When the reaction Ni(tmeda)Cl2(g) + 1/2 N2H4(g) → Ni(s) + tmeda(g) + 1/2 N2(g) + 2 HCl(g) (tmeda: tetramethylethylenediamine) is calculated with rev-vdW-DF2 (remark: this method missed its lab check, putting depositions too far uphill), the reaction energy (electronic) is 0.54 eV, the Gibbs free energy of reaction at 200 °C and 1 bar partial pressure of each gas is -1.29 eV, the Gibbs free energy of reaction at 300 °C and 1 bar partial pressure of each gas is -1.59 eV and the Gibbs free energy of reaction at 400 °C and 1 bar partial pressure of each gas is -1.91 eV.
When the reaction Ir(CH2CHCHCH2)Cp(g) + 10 H2O(g) → Ir(s) + CH2CHCHCH2(g) + 5 CO2(g) + 25/2 H2(g) is calculated with optB88-vdW//rev-vdW-DF2 (remark: this method missed its lab check, putting depositions too far uphill), the reaction energy (electronic) is 2.66 eV, the Gibbs free energy of reaction at 200 °C and 1 bar partial pressure of each gas is -3.48 eV, the Gibbs free energy of reaction at 300 °C and 1 bar partial pressure of each gas is -4.30 eV and the Gibbs free energy of reaction at 400 °C and 1 bar partial pressure of each gas is -5.15 eV.
We ran rev-vdW-DF2 on the reaction Sc(MeCp)3(g) + SiH4(g) → ScSi(s) + 3 cyclo[C(CH2)CHCHCHCH](g) + 7/2 H2(g) (remark: this method missed its lab check, putting depositions too far uphill) and found that its reaction energy (electronic) is 5.39 eV, its Gibbs free energy of reaction at 200 °C and 1 bar partial pressure of each gas is 1.93 eV, its Gibbs free energy of reaction at 300 °C and 1 bar partial pressure of each gas is 1.32 eV and its Gibbs free energy of reaction at 400 °C and 1 bar partial pressure of each gas is 0.71 eV.
We ran r2SCAN+rVV10//rev-vdW-DF2 on the reaction Co(iPr-amd)2(g) + 2 SiH2Cl2(g) → CoSi2(s) + 2 CH3CH(CH3)NCCH2(g) + 2 CH3CN(g) + C2H4(g) + 3 H2(g) + 4 HCl(g) (iPr-amd: N,N'-diisopropylacetamidinate) (remark: this method missed its lab check, putting depositions too far uphill) and found that its reaction energy (electronic) is 9.20 eV, its Gibbs free energy of reaction at 200 °C and 1 bar partial pressure of each gas is 1.69 eV, its Gibbs free energy of reaction at 300 °C and 1 bar partial pressure of each gas is 0.35 eV and its Gibbs free energy of reaction at 400 °C and 1 bar partial pressure of each gas is -0.98 eV.
We ran RPBE//rev-vdW-DF2 on the reaction Cu(hfac)(cod)(g) + AlH3(N(CH3)3)(g) → Cu(s) + AlH2(hfac)(g) + cod(g) + N(CH3)3(g) + 1/2 H2(g) (cod: 1,5-cyclooctadiene, hfac: hexafluoroacetylacetonate) (remark: this method missed its lab check, putting depositions too far uphill) and found that its reaction energy (electronic) is -1.30 eV, its Gibbs free energy of reaction at 200 °C and 1 bar partial pressure of each gas is -2.47 eV, its Gibbs free energy of reaction at 300 °C and 1 bar partial pressure of each gas is -2.69 eV and its Gibbs free energy of reaction at 400 °C and 1 bar partial pressure of each gas is -2.91 eV.
We ran r2SCAN+rVV10//rev-vdW-DF2 on the reaction 3 MoO2Cl2(g) + (CH3)3CNH2(g) → MoN(s) + 2 MoOCl3(g) + 4 CO(g) + 11/2 H2(g) (remark: this method missed its lab check, putting depositions too far uphill) and found that its reaction energy (electronic) is 9.19 eV, its Gibbs free energy of reaction at 200 °C and 1 bar partial pressure of each gas is 2.84 eV, its Gibbs free energy of reaction at 300 °C and 1 bar partial pressure of each gas is 1.79 eV and its Gibbs free energy of reaction at 400 °C and 1 bar partial pressure of each gas is 0.74 eV.
We ran r2SCAN+rVV10//rev-vdW-DF2 on the reaction Ti(N(CH3)2)3Cp(g) + 2 SiH3CH3(g) → TiSi2(s) + CpH(g) + HN(CH3)2(g) + 2 CH3NCH2(g) + 2 H2(g) + 2 CH4(g) (remark: this method missed its lab check, putting depositions too far uphill) and found that its reaction energy (electronic) is 2.64 eV, its Gibbs free energy of reaction at 200 °C and 1 bar partial pressure of each gas is -0.72 eV, its Gibbs free energy of reaction at 300 °C and 1 bar partial pressure of each gas is -1.38 eV and its Gibbs free energy of reaction at 400 °C and 1 bar partial pressure of each gas is -2.03 eV.
When the reaction Co(EtCp)2(g) + AlH(CH3)2(g) → CoAl(s) + 2 cyclo[C(CHCH3)CHCHCHCH](g) + 1/2 H2(g) + 2 CH4(g) is calculated with optB88-vdW//rev-vdW-DF2 (remark: this method missed its lab check, putting depositions too far uphill), the reaction energy (electronic) is -0.89 eV, the Gibbs free energy of reaction at 200 °C and 1 bar partial pressure of each gas is -2.41 eV, the Gibbs free energy of reaction at 300 °C and 1 bar partial pressure of each gas is -2.71 eV and the Gibbs free energy of reaction at 400 °C and 1 bar partial pressure of each gas is -3.00 eV.